Simulation summary

At the r2SCAN+rVV10 level, Y5AsTe4 in I4/mmm shows an interband contribution to ε_2 at 0.5 eV of 22, an interband contribution to ε_2 at 0.75 eV of 12, an interband contribution to ε_2 at 1 eV of 8.3, an interband contribution to ε_2 at 1.25 eV of 8.6, an interband contribution to ε_2 at 1.5 eV of 7.3 and an interband contribution to ε_2 at 2 eV of 5.5.
According to r2SCAN+rVV10, Bi2PdSr2 in C2/m has an interband contribution to ε_2 at 3 eV of 10 and an interband contribution to ε_2 at 5 eV of 6.7.